According to LAK on r2SCAN geometries, a Ga atom (bonded to 4 O; 3.21 Å from the defect) at interstitial H (charge +1; as a hydroxyl; nearest metals Zn at 2.3 Å, Zn at 2.3 Å, Zn at 2.5 Å, In at 2.6 Å and Ga at 2.9 Å) in a-InGaZnO$_{4}$ (remark: such values missed their lab check; a learned potential made the glass) has a nuclear quadrupole coupling constant C_Q of ⁷¹Ga of 17.6 MHz.